Computed values

formula	space group	measured	functional	remark	result
monoclinic Mn5Fe4As2Se5	C2/m	-	DFT (r2SCAN)	the magnetic order is undecided	largest atomic moment 4.37 μB; magnetisation 0.00 T; size of the spin polarisation at Fermi level 0.00 %; lead of parallel spins over the best other order -41 meV per magnetic atom
Ir5Se8	C2/m	-	r2SCAN+rVV10	-	largest atomic moment 0.30 μB; magnetisation 0.00 T; size of the spin polarisation at Fermi level 0.00 %; lead of parallel spins over the best other order -22 meV per magnetic atom
orthorhombic TiRu3O8	Immm	-	DFT (r2SCAN)	the magnetic order is undecided	largest atomic moment 1.03 μB; magnetisation 0.00 T; size of the spin polarisation at Fermi level 0.00 %
tetragonal Fe2NiPt	P4/mmm	Fe2NiPt (L1_0, P4/mmm): saturation magnetisation 1.66 T (film on MgO, nominal 25 at.% Ni, SQUID magnetometry)	DFT (r2SCAN)	-	largest atomic moment 3.13 μB; magnetisation 1.65 T; size of the spin polarisation at Fermi level 51 %; lead of parallel spins over the best other order 103 meV per magnetic atom
monoclinic Ti5VC3N3	C2/m	-	DFT (r2SCAN)	the magnetic order is undecided	largest atomic moment 0.52 μB; magnetisation 0.00 T; size of the spin polarisation at Fermi level 0.00 %; lead of parallel spins over the best other order -7 meV per magnetic atom
hexagonal ThCuSi	P6_3/mmc	-	DFT (r2SCAN)	-	largest atomic moment 0.15 μB; magnetisation 0.09 T; size of the spin polarisation at Fermi level 51 %; lead of parallel spins over the best other order 10 meV per magnetic atom
cubic BaTcO3	Pm-3m	-	DFT (r2SCAN)	-	largest atomic moment 1.50 μB; magnetisation 0.00 T; lead of parallel spins over the best other order -412.8 meV per magnetic atom
monoclinic CdMnAlF7	P2_1/m	-	r2SCAN+U	-	largest atomic moment 4.20 μB; magnetisation 0.00 T; lead of parallel spins over the best other order -2 meV per magnetic atom
rhombohedral MnFeAl4N6	R3m	-	DFT (r2SCAN)	-	largest atomic moment 3.18 μB; magnetisation 0.00 T; size of the spin polarisation at Fermi level 0.00 %
monoclinic KNiO2	C2/m	-	r2SCAN+U	-	largest atomic moment 1.04 μB; magnetisation 0.00 T; lead of parallel spins over the best other order -6 meV per magnetic atom
hexagonal NaNi4O8	P6_3/mmc	-	r2SCAN+U	the magnetic order is undecided	largest atomic moment 1.16 μB; magnetisation 0.08 T; size of the spin polarisation at Fermi level 100 %; lead of parallel spins over the best other order 0.0 meV per magnetic atom
tetragonal Mg19CoO20	P4/mmm	-	r2SCAN+U	-	largest atomic moment 2.58 μB; magnetisation 0.00 T; lead of parallel spins over the best other order -61 meV per magnetic atom
rhombohedral FeIr3O6	R3	-	r2SCAN+U	-	largest atomic moment 3.85 μB; magnetisation 0.00 T; lead of parallel spins over the best other order -2 meV per magnetic atom
rhombohedral ZnMnTi2O6	R3	-	r2SCAN+U	-	largest atomic moment 4.13 μB; magnetisation 0.00 T; lead of parallel spins over the best other order -6 meV per magnetic atom
cryolite-type sodium hexafluoromanganate(III)	-	-	r2SCAN+U	the magnetic order is undecided	largest atomic moment 3.29 μB; magnetisation 0.38 T; lead of parallel spins over the best other order 0.0 meV per magnetic atom
YB	R-3m	-	r2SCAN+rVV10	the magnetic order is undecided	largest atomic moment 0.23 μB; magnetisation 0.04 T; size of the spin polarisation at Fermi level 7 %
tetragonal Bi2Mn2O7	I-42d	-	r2SCAN+U	-	largest atomic moment 2.67 μB; magnetisation 0.00 T; lead of parallel spins over the best other order -4 meV per magnetic atom
Nb5V4O12	Pm	-	r2SCAN+U	-	largest atomic moment 2.20 μB; magnetisation 0.00 T; lead of parallel spins over the best other order -142 meV per magnetic atom
cubic Fe2AlS4	Fd-3m	-	DFT (r2SCAN)	the magnetic order is undecided	largest atomic moment 3.63 μB; magnetisation 0.00 T; size of the spin polarisation at Fermi level 0.00 %
monoclinic FeTi4W2Si4N13	P2_1/m	-	DFT (r2SCAN)	-	largest atomic moment 3.31 μB; magnetisation 0.00 T; size of the spin polarisation at Fermi level 0.00 %; lead of parallel spins over the best other order -24 meV per magnetic atom
hexagonal LiWN2	P6_3/mmc	-	r2SCAN+rVV10	-	largest atomic moment 0.16 μB; magnetisation 0.15 T; size of the spin polarisation at Fermi level 48 %; lead of parallel spins over the best other order 8 meV per magnetic atom
LiMgMn2GeAs	P4/nmm	-	DFT (r2SCAN)	-	largest atomic moment 3.80 μB; magnetisation 0.00 T; size of the spin polarisation at Fermi level 0.00 %; lead of parallel spins over the best other order -294 meV per magnetic atom
CoNi2Pd	P4/mmm	-	DFT (r2SCAN)	-	largest atomic moment 2.12 μB; magnetisation 0.96 T; size of the spin polarisation at Fermi level 72 %; lead of parallel spins over the best other order 85 meV per magnetic atom
monoclinic Y5Ru2O12	C2/m	-	DFT (r2SCAN)	-	largest atomic moment 1.34 μB; magnetisation 0.00 T; lead of parallel spins over the best other order -12 meV per magnetic atom
cubic Ti2NbRe	F-43m	-	DFT (r2SCAN)	-	largest atomic moment 1.13 μB; magnetisation 0.44 T; size of the spin polarisation at Fermi level 9 %; lead of parallel spins over the best other order 30.8 meV per magnetic atom
rhombohedral Fe4CoGa2	R-3m	-	DFT (r2SCAN)	-	largest atomic moment 2.69 μB; magnetisation 1.57 T; size of the spin polarisation at Fermi level 43 %; lead of parallel spins over the best other order 81 meV per magnetic atom
triclinic SrCaCr(PO4)2	P-1	-	r2SCAN+U	-	largest atomic moment 2.99 μB; magnetisation 0.00 T; lead of parallel spins over the best other order -55 meV per magnetic atom
Fe3Rh	Fm-3m	Fe0.75Rh0.25 (alloy): saturation moment per atom 2.39 μB (0 K)	revTPSS	-	largest atomic moment 2.91 μB; magnetisation 2.20 T; size of the spin polarisation at Fermi level 17 %; lead of parallel spins over the best other order 136 meV per magnetic atom
monoclinic Gd3BiTi4O14	P2_1	-	r2SCAN+U	the magnetic order is undecided	largest atomic moment 6.89 μB; magnetisation 0.31 T
rhombohedral Ba6HgMn4O15	R32	-	r2SCAN+U	-	largest atomic moment 2.55 μB; magnetisation 0.00 T; lead of parallel spins over the best other order -35 meV per magnetic atom
SrLaVMoO6	P21	-	DFT (r2SCAN)	-	largest atomic moment 1.28 μB; magnetisation 0.00 T; lead of parallel spins over the best other order -115 meV per magnetic atom
triclinic Ho13Cr5Sb6O42	P1	-	r2SCAN+U	4f moments left out; the magnetic order is undecided	largest atomic moment 2.46 μB; magnetisation 0.22 T; lead of parallel spins over the best other order 0.0 meV per magnetic atom